First-principles data

[r2SCAN+rVV10] bare NiAl(110), surface Al atom (bonded to 6 Ni and 2 Al, and to N of the adsorbate; 0.2 Å above the adsorbate-free surface's top heavy atom) beside intact adsorbed N2H4, coverage 1.08 per nm²: shortest Al–Ni bond = 2.52 Å, longest Al–Ni bond length = 2.66 Å, bond distance R(Al–Al) = 2.88 Å, Al(surface)-N(adsorbate) bond distance = 2.06 Å